First-principles data

orthorhombic Cs2PbZrO4 (Pmmn)
functional: r2SCAN meta-GGA
distance to the convex hull: 78 meV per atom
cohesive energy Ec: 4.89 eV atom⁻¹
ρ: 5.56 g cm⁻³
formation energy with SOC: -2.204 eV atom⁻¹